Simulation summary

With PBE+D3(BJ), we obtain for BiPbP12 in #2 (remark: doubtful: it includes the strain energy of another functional's geometry) a mixing energy relative to BiP6 and PbP6 in the C2/m structure of -1.788 meV/atom.